Computed values

formula	functional	remark	vacuum level (VL) shift due to the added sheet [eV]
1L PtSe2 on an In(001) electrode	r²SCAN+rVV10	-	0.793
1L HfSe2 on a Cu(100) electrode	r²SCAN+rVV10	-	0.260
1L PtSe2 on an Ag(111) electrode	r²SCAN+rVV10	-	0.244
1L Bi2Te3 on a Ga(010) electrode	r²SCAN+rVV10	-	-0.367
1L ZrS2 on an As(01-12) electrode	r²SCAN+rVV10	-	0.740
1L PtSe2 on an AuAl2(111) electrode	r²SCAN+rVV10	-	0.514
monolayer MoS2 on Ag(100)	r²SCAN+rVV10	-	0.402
1L Bi2Se3 on an Ag(111) electrode	r²SCAN+rVV10	-	0.027
1L InSe on a WSi2(110) electrode	r²SCAN+rVV10	the sheet didn't stay whole	0.293
1L SnS on a Rh(110) electrode	r²SCAN+rVV10	the sheet didn't stay whole	-0.500
1L GaSe on a Rh(110) electrode	r²SCAN+rVV10	-	-0.284
monolayer GaSe on Ir(110)	r²SCAN+rVV10	-	-0.674
1L antimonene on an Al(100) electrode	r²SCAN+rVV10	-	-0.064
1L GaTe on a WSi2(110) electrode	r²SCAN+rVV10	-	-0.402
monolayer Bi2Se3 on RhTe2	r²SCAN+rVV10	-	-0.111
1L PtS2 on an Ir(110) electrode	r²SCAN+rVV10	-	0.439
1L PtSe2 on a Pd(110) electrode	r²SCAN+rVV10	-	0.168